HSE12s gives tetragonal HfMnAu4 (space group P4/mmm, no. 123) (under 4 GPa pressure) a computed band gap of 0.00 eV.
BEEF-vdW gives CsBa2O6At (space group R-3) (remark: without LO-TO splitting) a highest zone-center phonon frequency of 597 cm⁻¹.
DFT (PBEsol) predicts that trigonal VMn3Ge2C2 (space group P3m1, no. 156) has a net magnetic moment of 0.66 μB per atom.
DFT (LDA) predicts that monoclinic GeSeSO8 (space group Cm, no. 8) has a mean electron effective mass of 0.72 electron masses.
DFT (r2SCAN) gives hexagonal MgNi2In (space group P6_3/mmc, no. 194) a density of states within about 0.2 eV of the Fermi level of 0.593 states/eV per atom.
DFT (r2SCAN) gives NbMo2W (space group Ama2) a density of states within about 0.4 eV of the Fermi level of 0.689 states/eV per atom, a highest zone-centre vibration of the computed cell of 284.3 cm⁻¹ and an energy of mixing from Nb3W and Mo3W in the Pm-3n structure of -29.54 meV/atom.
DFT (LDA) predicts that orthorhombic K2AuSb (space group Cmcm, no. 63) has a volume of 30.7 Å³ per atom.
DFT (r2SCAN) gives hexagonal LuTlSSe (space group P-6m2, no. 187) a computed smallest direct gap of 2.637 eV.